DFT results

| formula | system | theory | result |
|---|---|---|---|
| pre-reaction complex of the gas-phase ligand exchange WO2Cl2 + AlH3 → WH(O)2Cl + AlH2Cl | singlet | ωB97X-D3(BJ) | Al-Cl distance (bond that the reaction forms) 4.14 Å; Al-Cl Mayer bond order (bond that the reaction forms) 0.00 |
| gaseous AlCl3(PMe3) | - | PBE0-D3(BJ) | Al-Cl distance (centre to ligand) 2.121 Å; Al-P distance (centre to ligand) 2.398 Å; intrinsic atomic orbital charge on the central Al 0.81 e; Bader charge on the central Al 2.40 e |
| reactant complex of the gas-phase ligand exchange ScCp2Cl + AlH3 → ScHCp2 + AlH2Cl | 2S+1 = 1 | ωB97X-D3(BJ) | Al-Cl distance (bond that the reaction forms) 3.59 Å; Al-Cl Mayer bond order (bond that the reaction forms) 0.00 |
| gaseous AlCl(NEt2)⁺ | singlet, cation of: chloro(diethylamido)aluminium | ωB97X-D3(BJ) | Al-Cl distance 2.019 Å; Al-N distance 1.718 Å; Cl-Al-N angle 167 degrees |